Simulation summary

When C10H22MgN4O16P4 (space group P-1) (at 4 GPa) is calculated with r²SCANh, the theoretical band gap is 5.42 eV. When Cd1 Ge1 N1 Sr2 (space group P2₁/m, no. 11) (using the Sr₂ZnGeN cell parameters) is calculated with r²SCAN, the theoretical band gap is 0.00 eV.